r²SCAN predicts that BaAg2AlS4 (I222) has an average imaginary part of the interband relative permittivity (800–2500 nm) of 5.7.

r²SCAN predicts that Fe2NiAu (P4/mmm, No. 123) has an average imaginary part of the interband relative permittivity (800–2500 nm) of 22.

r²SCAN gives Au2CuGa (Amm2, No. 38) an average imaginary part of the interband relative permittivity (800–2500 nm) of 32.

r²SCAN predicts that YTaRh2 (P4/mmm, No. 123) has an average imaginary part of the interband relative permittivity (800–2500 nm) of 29.